Calculated properties

DFT (r2SCAN) predicts that a Si dangling bond (backed by three C) with N in place of the Si near the interface of SiO2 on the polar faces of 4H-SiC (model 2) (0.8 Å deep in 4H-SiC, interface 1, Si-face (0001) 4H-SiC/SiO2) (remark: one site in one model; shallow levels aren't counted) has a trap charge state in equilibrium with E_F at E_v of 4H-SiC of 1 e and a q at E_F = E_CBM (4H-SiC) of 0.00 e.